DFT results

## InCdAgSiP2S2 [#113]
TASK results
calculated bandgap energy: 2.46 eV

## CdCo2Ti3 [#227]
DFT-r2SCAN results
ΔE_f: -0.04 eV atom⁻¹

## Ti5Ni4CuGaGe4 [I-4], temperature: 300
Boltzmann equation in PET-MAD, on a structure that the potential relaxed and DFT didn't results
orientationally averaged κ_ph at T = 300 K from the BTE with MLIP force constants: 14.70 W/m-K
phonon thermal conductivity in the direction of highest conductivity at 300 K from Boltzmann transport calculations with an ML potential: 15.31 W/m-K
Boltzmann-transport lattice thermal conductivity κ_l along the poorest-conducting direction at 300 K from a machine-learned force field: 14.39 W/m-K
κ_L,max/κ_L,min at 300 K (MLIP, BTE): 1.06
isotopically pure mean κ_L at 300 K (MLIP, BTE): 15.45 W/m-K
MLIP-predicted mean relative line width of the phonon modes at 300 K from the Peierls-Boltzmann equation: 0.52 %

## La2AcTaNb2O12 [Cc]
HSEsol results
calculated bandgap energy: 4.56 eV

## CrAlB [Cmcm]
r²SCAN, with independent particles results
k (film, λ = 193 nm): 2.68
film n at 193 nm: 1.81
thickness for OD 3 at 193 nm: 40 nm

## GaLaN2 [#19]
DFT-r2SCAN results
mass density: 6.83 g/cc
ΔE vs. competing phases: 128 meV/atom
cohesive energy E_c: 5.07 eV atom⁻¹

## ScCuBaTe3 [#63], temperature: 600, bands: hse06, carriers: holes, doping: 19
strained cells' stresses (r²SCAN) results
longitudinal modulus used as AMSET input: 79 GPa

## Hg2Ag2AsI2Br [#115]
DFT-r2SCAN results
magnetization M: 0.00 Bohr magnetons per atom

## Al2IrRu2CoTi2 [#160]
DFT-PBEsol results
cell volume per atom: 13.3 Å3/atom

## VCoCa2O6 [#14]
r²SCAN+U results
cell volume per atom: 10.2 Å3/atom

## MoNbCuO6 [#8]
DFT-HSE06 results
calculated direct band gap: 1.24 eV

## Os3Tc2C [#187], wavelength: 633, thickness: 10
r²SCAN, from the optical spectrum results
free-carrier plasma energy: 6.70 eV